{"formula": "gas-phase reaction Mo(CO)5 → Mo(CO)4 + CO", "xc": "PBE0-D3(BJ)", "r(Mo-C), leaving ligand, reactant geometry [Å]": 2.046, "total WMBO to the leaving ligand": 0.82, "relaxed stretching force constant of the bond being broken [N/m]": 198, "Σq_Bader over the atoms of the leaving ligand, reactant state [e]": -0.24, "ΔE_elec for dissociation into unrelaxed fragments [kJ mol⁻¹]": 189}
{"formula": "gas-phase reaction Mo(iBu)Cl5 → MoCl5 + iBu", "xc": "PBE0-D3(BJ)", "r(Mo-C), leaving ligand, reactant geometry [Å]": 2.215, "total WMBO to the leaving ligand": 0.75, "relaxed stretching force constant of the bond being broken [N/m]": 128, "Σq_Bader over the atoms of the leaving ligand, reactant state [e]": 0.11, "ΔE_elec for dissociation into unrelaxed fragments [kJ mol⁻¹]": 184}
{"formula": "the gas-phase reaction MoMeCl5 → MoCl5 + Me", "xc": "PBE0-D3(BJ)", "r(Mo-C), leaving ligand, reactant geometry [Å]": 2.150, "total WMBO to the leaving ligand": 0.86, "relaxed stretching force constant of the bond being broken [N/m]": 146, "Σq_Bader over the atoms of the leaving ligand, reactant state [e]": -0.05, "ΔE_elec for dissociation into unrelaxed fragments [kJ mol⁻¹]": 149}
{"formula": "gas-phase reaction MoMe5 → MoMe4 + Me", "xc": "PBE0-D3(BJ)", "r(Mo-C), leaving ligand, reactant geometry [Å]": 2.120, "total WMBO to the leaving ligand": 0.91, "relaxed stretching force constant of the bond being broken [N/m]": 198, "Σq_Bader over the atoms of the leaving ligand, reactant state [e]": -0.33, "ΔE_elec for dissociation into unrelaxed fragments [kJ mol⁻¹]": 246}
{"formula": "the gas-phase reaction Mo(C6H6)(CO)3 → Mo(CO)3 + C6H6", "xc": "PBE0-D3(BJ)", "r(Mo-C), leaving ligand, reactant geometry [Å]": 2.339, "total WMBO to the leaving ligand": 1.47, "Σq_Bader over the atoms of the leaving ligand, reactant state [e]": -0.20, "ΔE_elec for dissociation into unrelaxed fragments [kJ mol⁻¹]": 283}
{"formula": "the gas-phase reaction Mo(C2Me2)(CO)5 → Mo(CO)5 + butyne", "case": "C2Me2: 2-butyne, butyne: 2-butyne", "xc": "PBE0-D3(BJ)", "r(Mo-C), leaving ligand, reactant geometry [Å]": 2.476, "total WMBO to the leaving ligand": 0.41, "Σq_Bader over the atoms of the leaving ligand, reactant state [e]": 0.01, "ΔE_elec for dissociation into unrelaxed fragments [kJ mol⁻¹]": 142}
{"formula": "gas-phase reaction MoCpEt(CO)3 → MoCp(CO)3 + Et", "xc": "PBE0-D3(BJ)", "r(Mo-C), leaving ligand, reactant geometry [Å]": 2.333, "total WMBO to the leaving ligand": 0.60, "relaxed stretching force constant of the bond being broken [N/m]": 120, "Σq_Bader over the atoms of the leaving ligand, reactant state [e]": -0.22, "ΔE_elec for dissociation into unrelaxed fragments [kJ mol⁻¹]": 224}
{"formula": "the gas-phase reaction Mo(NtBu)2Et2 → Mo(NtBu)2Et + Et", "xc": "PBE0-D3(BJ)", "r(Mo-C), leaving ligand, reactant geometry [Å]": 2.124, "total WMBO to the leaving ligand": 0.80, "relaxed stretching force constant of the bond being broken [N/m]": 201, "Σq_Bader over the atoms of the leaving ligand, reactant state [e]": -0.37, "ΔE_elec for dissociation into unrelaxed fragments [kJ mol⁻¹]": 316}